Calculated properties

- Co at the (11-22)[1-100] symmetric tilt grain boundary in hcp Ru, substituting for Ru, 4.23 solute atoms per nm²: r²SCAN (remark: the functionals differ on the solute's moment) Co impurity moment 1.66 Bohr magnetons
- Co at the Σ7 (111) twist grain boundary in fcc Cu, Cu-site substitution, solute areal density 2.58 nm⁻²: LDA (remark: the solute's site lies off the boundary plane; the solute changed the boundary's structure) Co impurity moment 1.13 Bohr magnetons
- Co substituting for Al at the Σ5 (310)[001] symmetric tilt grain boundary in CsCl-type RuAl, 3.55 solute atoms per nm²: PBEsol Co impurity moment 1.14 Bohr magnetons
- Co at the Σ5 (210)[001] symmetric tilt grain boundary in fcc Ir, substituting for Ir, 1.21 solute atoms per nm²: PBEsol Co impurity moment 1.42 Bohr magnetons
- Co solute at the bcc W Σ7 (321)[-111] STGB, W-site substitution, solute areal density 1.06 nm⁻²: LDA (remark: the functionals differ on the solute's moment) Co impurity moment 0.00 Bohr magnetons
- Co substituting for Al at the (211) twin boundary in θ-CuAl2, 2.71 solute atoms per nm²: r²SCAN (remark: may include another fault beside the boundary; the functionals differ on the solute's moment) Co impurity moment 0.88 Bohr magnetons